Simulation summary

* PtAu(100) surface [Cmmm], film thickness 9.7 Å: LDA computed band gap 0.00 eV [measured: bulk Au0.5Pt0.5 (alloy): band gap = 0 eV (metallic, no gap)]